monoclinic Co2PtCu2 (C2/m), Ag_Cu, 1 in 14 / DFT-r2SCAN (remark: doubtful: the cells may differ in a second way, such as a distortion that only some of them made, so their differences needn't come from the stated change) / density of states within about 0.4 eV of the Fermi energy: 0.649 states/eV per atom / spin polarization near E_F: -51.51 % / total spin magnetic moment of the cell: 27.67 Bohr magnetons / highest spin magnetic moment among all atomic sites: 2.050 Bohr magnetons
triclinic K2N2F (P-1) / HISS / density of states within about 0.4 eV of the Fermi energy: 0.315 states/eV per atom
triclinic Mg23AuZn4Ga4 (P1) / BEEF-vdW / density of states within about 0.4 eV of the Fermi energy: 0.384 states/eV per atom
tetragonal TiAg5 (P4/mmm) / DFT-HSE06 / density of states within about 0.4 eV of the Fermi energy: 0.523 states/eV per atom
hexagonal Ti6NiAl2 (P-62m), neutral Va_Ti (13-fold site), 27-atom cell / DFT-r2SCAN / density of states within about 0.4 eV of the Fermi energy: 0.950 states/eV per atom
Ga2AlN2P (P63mc), Si substituting for P, 1 in 6 / DFT-HSE06 / density of states within about 0.4 eV of the Fermi energy: 0.051 states/eV per atom
orthorhombic MgCd2STe2 (Immm) / SCAN / density of states within about 0.4 eV of the Fermi energy: 0.199 states/eV per atom
InCrO2 (R-3m), Tl substituting for In, 1 in 7 / DFT-HSE06 / density of states within about 0.4 eV of the Fermi energy: 0.040 states/eV per atom / spin polarization near E_F: -2.25 % / total spin magnetic moment of the cell: 21 Bohr magnetons / highest spin magnetic moment among all atomic sites: 2.640 Bohr magnetons
tetragonal AlPtNi12Cu2 (I4/mmm) / HISS / density of states within about 0.4 eV of the Fermi energy: 0.211 states/eV per atom / spin polarization near E_F: 0.45 % / highest spin magnetic moment among all atomic sites: 1.023 Bohr magnetons
VNbMo2O10 (P4mm), neutral Mo vacancy, 28-atom cell / DFT (LDA) / density of states within about 0.4 eV of the Fermi energy: 0.361 states/eV per atom / total spin magnetic moment of the cell: 0.001 Bohr magnetons / highest spin magnetic moment among all atomic sites: 0.000 Bohr magnetons
tetragonal Ca2Zn7Ga (P-4m2), Au_Zn (site 2 of 5), 14.3% Au / MGGAC / density of states within about 0.4 eV of the Fermi energy: 0.396 states/eV per atom
hexagonal ScAuSi (P-6m2), neutral Au_Sc (site 2 of 2), 24-atom cell / DFT-r2SCAN (remark: doubtful: the average over energy may be far from the value at the Fermi level itself, and can even change the other way) / density of states within about 0.4 eV of the Fermi energy: 0.274 states/eV per atom
Y4Co4Ga (C2/m), neutral Co vacancy (10-fold site), 27-atom cell / DFT-PBEsol / density of states within about 0.4 eV of the Fermi energy: 0.996 states/eV per atom
Nb8ReWMo2 (C2/m) / DFT-PBEsol / density of states within about 0.4 eV of the Fermi energy: 0.778 states/eV per atom / alloy formation enthalpy from the Cmmm parent compounds Nb4WMo and Nb4ReMo: -1.480 meV atom⁻¹
TiNi2ZnAl4 (I4/mmm) / DFT-HSE06 / density of states within about 0.4 eV of the Fermi energy: 0.316 states/eV per atom
monoclinic CaPt4Au8 (C2/m) / vdW-DF-cx / density of states within about 0.4 eV of the Fermi energy: 0.477 states/eV per atom